Fe7Pb [I4/mmm] | PBEsol | transverse sound velocity vt of the polycrystalline aggregate 2.629 km s⁻¹ | ΘD (elastic) 378.4 K
Nb2Rh [Fmmm] | rev-vdW-DF2 | transverse sound velocity vt of the polycrystalline aggregate 2.436 km s⁻¹ | ΘD (elastic) 320.1 K
Cs3Au2I [C2/c] | PET-MAD-S 1.6 (machine-learned potential) | transverse sound velocity vt of the polycrystalline aggregate 0.999 km s⁻¹ | ΘD (elastic) 89.39 K
UCuP2 [P4/nmm] | PBEsol | transverse sound velocity vt of the polycrystalline aggregate 2.595 km s⁻¹ | ΘD (elastic) 343.0 K
Mg3NiO4 [Cmmm] | HSE06 | transverse sound velocity vt of the polycrystalline aggregate 5.369 km s⁻¹ | ΘD (elastic) 842.9 K
La2Rh4FeSb3 [P-4m2] | PBEsol | transverse sound velocity vt of the polycrystalline aggregate 2.216 km s⁻¹ | ΘD (elastic) 272.4 K
Be2Sn2P3As [C2] | vdW-DF2 | transverse sound velocity vt of the polycrystalline aggregate 3.356 km s⁻¹ | ΘD (elastic) 393.2 K
Sn3SSeTe [C2/m], C2 order with 57% unlike pairs | PET-OMAD-S (machine-learned potential) | transverse sound velocity vt of the polycrystalline aggregate 1.938 km s⁻¹ | ΘD (elastic) 215.0 K
Ta4CoNi [Cccm] | PET-OMat-S (machine-learned potential) | transverse sound velocity vt of the polycrystalline aggregate 2.195 km s⁻¹ | ΘD (elastic) 294.1 K
NbFe2Ni5 [I4/mmm] | PBEsol | transverse sound velocity vt of the polycrystalline aggregate 3.204 km s⁻¹ | ΘD (elastic) 474.3 K
WFeIr6 [P4/mmm] | PBEsol | transverse sound velocity vt of the polycrystalline aggregate 3.219 km s⁻¹ | ΘD (elastic) 441.9 K
Mg2Sb2O7 [C2/m] | PBEsol | transverse sound velocity vt of the polycrystalline aggregate 2.879 km s⁻¹ | ΘD (elastic) 400.6 K
Ga2Si2S7 [C2/m] | PBEsol | transverse sound velocity vt of the polycrystalline aggregate 2.208 km s⁻¹ | ΘD (elastic) 267.9 K
TaAu [Cmme] | PBEsol | transverse sound velocity vt of the polycrystalline aggregate 1.250 km s⁻¹ | ΘD (elastic) 164.0 K
FePdS2 [P-6m2], with the lattice vectors of VPdS2 | HSE06 | transverse sound velocity vt of the polycrystalline aggregate 2.554 km s⁻¹ | ΘD (elastic) 341.2 K
Cs6BiSbSe6 [R3m] | PBEsol | transverse sound velocity vt of the polycrystalline aggregate 1.063 km s⁻¹ | ΘD (elastic) 103.6 K